crystal	symmetry	system	theory	remark	result
amorphous In-Ga-Zn-O (In:Ga:Zn = 2:1:2)	-	O atom (bonded to 2 In and 1 Zn; 3.41 Å from the defect) at interstitial H (charge -1; as a hydroxyl; nearest metals Zn at 2.5 Å, In at 2.8 Å, In at 3.0 Å, In at 3.1 Å and Zn at 3.2 Å)	r²SCAN	such values missed their lab check; a learned potential made the glass; metals trap two of the electrons, and in HSE06 such forms are almost never as stable as charge +1	¹⁷O C_Q 5.20 MHz; quadrupole asymmetry parameter η 0.52
a single In adatom on bare AlN(10-10)	-	-	transition-state theory on HSE06//r2SCAN+rVV10 with r2SCAN+rVV10's prefactor	the same calculation in r2SCAN+rVV10 missed its lab check on barriers	surface-diffusion hop rate per path, lowest-barrier direction, 25 °C 4e+09 s⁻¹; surface-diffusion hop rate per path, lowest-barrier direction, 100 °C 1.3e+10 s⁻¹; surface-diffusion hop rate per path, lowest-barrier direction, 250 °C 5.3e+10 s⁻¹
alpha-Al2O3	R-3c	Co on Al's site, charge -1, spin 3/2, about C3 symmetry, nucleus: Co with 6 O at 1.97 to 2.14 Å, part of the defect and with the most spin	PBEsol on HSE06 geometries	transition-metal guests' couplings missed their lab check; the orbital term is left out, and may be large	isotropic HFC a_iso for cobalt-59 -132 MHz; anisotropic ⁵⁹Co hyperfine parameter b (A∥ = a + 2b) 29.5 MHz
CuAl2	I4/mcm	point defect W(Al), θ phase structure, 96-site supercell	r²SCAN	leaves out electrons at density maxima between the atoms	QTAIM atomic charge q(W) -0.90 e
amorphous In-Ga-Zn oxide (In:Ga:Zn = 4:1:1)	-	O atom (bonded to 3 In; 2.63 Å from the defect) at interstitial H (charge -1; as H on metal; nearest metals In at 1.9 Å, In at 2.0 Å, In at 2.7 Å, In at 2.9 Å and In at 3.5 Å)	r²SCAN	not checked against measurements; a learned potential made the glass; usually not the lowest form at this charge; without the cell's charged background, about 0.2 eV higher per unit of positive charge; with the core hole its sign may differ	initial-state ΔBE(O 1s) vs. the O mean in the defect-free film -0.31 eV; O 1s binding energy shift without final-state effects, relative to the same atom in the absence of the defect 0.04 eV
GaN(10-10):OH,H (one OH per top Ga, one H per top N) + 2.0 HCl nm⁻²	-	0.99 nm² cell	rev-vdW-DF2//r2SCAN+rVV10	-	modification-induced vacuum level shift, measured against the potential deep inside the slab 0.39 eV
Zn4SeS3	P-43m	point defect Zr(Zn), an ordered alloy	DD-RSH-CAM	-	nearest-neighbour distance dNN of Zr (neighbour: S), charge -1 2.45 Å; Zr off-site displacement, q = -1 0.38 Å
gaseous Sb(vinyl)	-	name: vinylantimony	binary-encounter-Bethe (BEB) theory on G0W0 levels//ωB97X-D3(BJ)	not checked against measurements	Maxwellian EII rate coefficient at kT_e = 2 eV 8.2e-16 m³/s; Maxwellian EII rate coefficient at kT_e = 3 eV 4.8e-15 m³/s; Maxwellian EII rate coefficient at kT_e = 5 eV 2.3e-14 m³/s; Maxwellian EII rate coefficient at kT_e = 10 eV 9.5e-14 m³/s
unpassivated germanium (100) in the p(2×2) tilted-dimer structure	-	Hf atom (bonded to 3 N and 5 C, and to Ge of the surface) of intact adsorbed HfCp(NMe2)3, coverage 0.78 per nm²	PBEsol ΔSCF on r2SCAN+rVV10 geometries	not checked against measurements; partly dissociated, with a bond stretched by over 18%; less sure, as electrons probably drifted into a level that the hole pulls down; less sure for a transition metal in a compound	Hf 4f7/2 core-level shift relative to Hf bonded to 3 N and 5 C in gas-phase HfCp(NMe2)3 0.74 eV
H-terminated GaN(0001)	-	neutral P atom on N's site, H on three top atoms in four, 1.05 nm² cell	RPBE//r2SCAN+rVV10	r2SCAN+rVV10 missed its lab check	energy change on moving the atom from the sixth layer to the second layer -1.02 eV
the gas-phase dissociative ionization e⁻ + Ti(NHMe)(NMe2)3 → Ti(NMe2)3⁺ + NHMe + 2 e⁻	-	-	r2SCAN-D4//ωB97X-D3(BJ)	not checked against measurements	thermodynamic threshold (T = 0 K) 8.94 eV
zincblende GaAs	F-43m	Mg(Ga)–V(As), charge +1, spin 1/2, about C3v symmetry, nucleus: As with 4 Ga at 2.43 to 2.49 Å, 2.43 Å from the atom with the most spin, mean of 3 alike	DD-PBE0 on HSE06 geometries	this charge is never the stable one; not fully relaxed	CQ(⁷⁵As) 36.0 MHz; Voronoi spin population of the atom 0.016 electrons
the reaction Si3H8* + I* → SiH3SiH2SiH2* + HI* on Si-terminated NbSi2(10-12) precovered with 5.2 I per nm²	-	1.53 nm² cell	rev-vdW-DF2	not checked against measurements; an adsorbed state may be short-lived; the layer rearranges into a higher form than its reference, and a lower one may exist	reaction energy with each species adsorbed separately 0.50 eV
amorphous In-Ga-Zn-O (In:Ga:Zn = 1:4:1)	-	O atom (bonded to 2 In and 1 Ga; 3.32 Å from the defect) at an O vacancy (charge 0; the missing O was bonded to 1 In and 2 Ga; nearest metals In at 1.2 Å, Ga at 1.6 Å, Ga at 3.2 Å, Ga at 3.3 Å and Ga at 3.4 Å)	r²SCAN	not checked against measurements; a learned potential made the glass; includes a lasting rearrangement of the glass; with the core hole its sign may differ	initial-state ΔBE(O 1s) vs. the O mean in the defect-free film -0.12 eV; O 1s binding energy shift without final-state effects, relative to the same atom in the absence of the defect 0.01 eV
elementary step CH3OH(ad) → CH3O(ad) + H(ad) on acac-modified Rh(111) (ligand density 1.3 nm⁻²)	-	1.57 nm² cell, acac: acetylacetonate	RPBE//rev-vdW-DF2	-	reaction barrier measured from the adsorbed reactant 0.98 eV; reverse reaction barrier with respect to separately adsorbed products 0.74 eV
monoclinic HfO2	-	Sn(Hf)–W(Hf), charge -2, spin 1, about C1 symmetry, nucleus: W with 7 O at 1.97 to 2.21 Å, part of the defect and with the most spin	DD-PBE0 on HSE06 geometries	-	Voronoi spin population of the atom 1.479 electrons
amorphous In-Ga oxide (In:Ga = 3:1)	-	Ga atom (bonded to 4 O; to 5 O without the defect; 2.41 Å from the defect) at an O vacancy (charge +2; the missing O was bonded to 2 In and 2 Ga; nearest metals Ga at 2.3 Å, In at 2.3 Å, Ga at 2.4 Å, In at 2.6 Å and Ga at 3.4 Å)	HSE06 on r2SCAN geometries	such values missed their lab check; a learned potential made the glass; includes a lasting rearrangement of the glass	⁷¹Ga QCC (C_Q) 17.8 MHz
PtAl2	Fm-3m	Pd diffusing by the vacancy mechanism, on Al's site, paired with a vacancy of Al	r²SCAN	-	q_Bader(Pd) at the transition state -0.46 e; magnetic moment of Pd at the transition state 0 Bohr magnetons; relaxation volume at the saddle point -2.0 Å3; d_min(Pd-Pt) at the TS 2.59 Å; d_min(Pd-Al) at the TS 2.59 Å
cubic BN (F-43m) containing 1.3×10²¹ cm⁻³ substitutional Cd on B sites (1.56% site fraction)	-	periodic array of neutral dopants, at the undoped r2SCAN lattice, no spin-orbit coupling	LAK on r2SCAN geometries	not checked against measurements; one dopant per cell can't show mixed charge states	free-carrier-to-dopant ratio n_free/N_dop (carriers in host bands) 0.00
amorphous In-Ga-Zn oxide (In:Ga:Zn = 10:1:1)	-	O atom (bonded to 2 In and 1 Ga; 2.74 Å from the defect) at an O vacancy with one H 2.1 Å away (charge -1; as H on metal; the missing O was bonded to 3 In and 1 Zn; the metals nearest to the vacant site are In at 1.6 Å, In at 1.8 Å, Zn at 2.4 Å, In at 2.8 Å and In at 3.5 Å)	r²SCAN	such values missed their lab check; a learned potential made the glass; it may ionize in a larger cell; metals trap two of the electrons, and in HSE06 such forms are almost never as stable as charge +1	¹⁷O C_Q 3.70 MHz; quadrupole asymmetry parameter η 0.89
the reaction Al(acac)Cl2* → Al(acac)Cl* + Cl* on Al-terminated Ni2Al3(10-11)	-	acac: acetylacetonate	optB88-vdW//rev-vdW-DF2	the same calculation in rev-vdW-DF2 missed its lab check	reaction barrier measured from the adsorbed reactant 0.10 eV; energy of the activated complex relative to the reactant in the gas phase -2.86 eV
Si(100)-(2×1)-H phase with all dimers doubly occupied as H–Si–Si–H	-	band of the bend of CH bonded to two C (the 7th highest in wavenumber of 7 such; one mode per cell) at the reacting site after the step Si-H* + CoCp2 → Si-C5H5* + CoH(C5H5), 1.2 nm² cell	r2SCAN+rVV10	the product may have lower forms	wave number (harmonic) 718 cm-1; harmonic band position after H → D exchange 554 cm-1
bare Pt(111)	-	ordered monolayer of the phosphonic acid C11H23O3P (R-PO(OH)2 → RPO3H* + ½ H2, R = undec-10-enyl), 5 molecules per nm², 1 per cell	BEEF-vdW on rev-vdW-DF2 geometries	this kind of calculation missed its lab check; such changes were mostly too negative; includes a rearrangement of the surface	ΔWF upon coating -1.72 eV
pristine copper (111) substrate	-	Cl atom (bonded to C; one of 2 alike) of intact adsorbed CCl4, coverage 1.14 per nm²	PBEsol ΔSCF on r2SCAN+rVV10 geometries	its lab check passed, but had no case like this; at best metastable, as a reacted form is lower; a charge-transfer final state, so the main line may lie higher	BE(Cl 2p3/2) relative to the Fermi edge with single-line experimental calibration 200.04 eV
one bromine atom replacing a host atom 5.2 Å beneath the (100) face of ferromagnetic nickel	-	-	rev-vdW-DF2	this method missed its lab check on pure metals	formation energy of substitutional Br on the Ni site, with μ_Br from gas-phase HBr − ½ H2 and μ_Ni from ferromagnetic bulk Ni 2.56 eV
reaction Ru(acac)2* → Ru(CH3C(O)CHC(CH2)O)(acac)* + H* on Al/Ru-terminated RuAl(110)	-	acac: acetylacetonate	RPBE//rev-vdW-DF2	this method puts whole depositions too far uphill	reaction energy with each species adsorbed separately 0.11 eV
cleavage of AlI3* into AlI2* and I* on Al/Cu-terminated η2-CuAl(001) (setting with b shortest and a longest)	-	-	harmonic transition-state theory on RPBE//rev-vdW-DF2	-	log₁₀ of the forward rate constant kf (s⁻¹) at 200 °C 9.0; log₁₀ of the forward rate constant kf (s⁻¹) at 300 °C 9.7; log₁₀ of the forward rate constant kf (s⁻¹) at 400 °C 10.1; common logarithm of the rate constant of the back reaction in s⁻¹ per site, at 300 °C and unit coverages 9.4; log10 of the reactive sticking probability at 300 °C 0.0
InGaZnO4	P2/m	Mg(Zn)–N(O), with its cations ordered, on the O site with 2 Ga + 2 Zn neighbours at a mean 2.03 Å, net spin 1 μB at charge +2 and 0 μB at charge +1, in a metastable form at charge +2	DD-r2SCAN	one charge is never the lowest (negative U); the pair isn't bound at some charges; such values missed their lab check	E_rel (q = +2, from the q = +1 geometry) 1.49 eV; Huang–Rhys factor in charge state +2, starting from the geometry of charge state +1 37; effective vibrational energy ħΩ of the charge +2 state along the +2/+1 configuration coordinate 37 meV; E_rel (q = +1, from the q = +2 geometry) 1.62 eV; Huang–Rhys factor in charge state +1, starting from the geometry of charge state +2 38; effective vibrational energy ħΩ of the charge +1 state along the +2/+1 configuration coordinate 40 meV
gaseous Si(OMe)3(OCH2CF3)	-	name: trimethoxy(2,2,2-trifluoroethoxy)silane	G0W0@ωB97X-D3(BJ)//ωB97X-D3(BJ)	-	EB of occupied level 13 (numbered from the HOMO, degenerate levels grouped) 15.8 eV; EB of occupied level 14 (numbered from the HOMO, degenerate levels grouped) 16.4 eV; EB of occupied level 15 (numbered from the HOMO, degenerate levels grouped) 16.7 eV; EB of occupied level 16 (numbered from the HOMO, degenerate levels grouped) 16.7 eV; EB of occupied level 17 (numbered from the HOMO, degenerate levels grouped) 17.0 eV; EB of occupied level 18 (numbered from the HOMO, degenerate levels grouped) 17.3 eV
HF2⁻-mediated Al–N bond breaking with NH4⁺ participation in the AlN model compound Al(OH)2(H2O)-NHAl(OH)2(H2O) in water	-	3 further explicit waters, etchant at 1 mol/L, its parts already together, a path on which the metal first binds the new group	LC-ωPBE-D3(BJ)/SMD//B3LYP-D4	this method missed its lab check; the metal has fewer neighbors than in many solids, so may react far more easily than its film; the metal may hold too few waters; ωB97M-V's barriers on metals are below measured ones; forms with a further bridge, which can be much lower, were left out	Gibbs free energy barrier at 25 °C (largest rise from the reactants or any preceding minimum) 50.0 kJ/mol; log10 of the pseudo-first-order Eyring rate constant per bond in s⁻¹ at 25 °C and 1 mol/L preassociated etchant 4.0
β-Ga2O3	C2/m	F on O's site next to Li on Ga's site, charge +2, spin 3/2, on the Ga site with 4 O at a mean 1.84 Å and the O site with 4 Ga at a mean 2.01 Å, about Cs symmetry	PBEsol on HSE06 geometries	the ground state is unsure	total net spin on fluorine atoms 0.00 electrons; total net spin on gallium atoms -0.05 electrons; total net spin on lithium atoms -0.01 electrons; total net spin on oxygen atoms 3.05 electrons
Ta2C	P-3m1	N migration by the interstitial mechanism, at the highest saddle for diffusion in three dimensions, N next to 6 Ta, host C displaced off the lattice sites	r²SCAN	rough, from a coarse k-mesh	relaxation volume ΔV_rel 8.4 Å3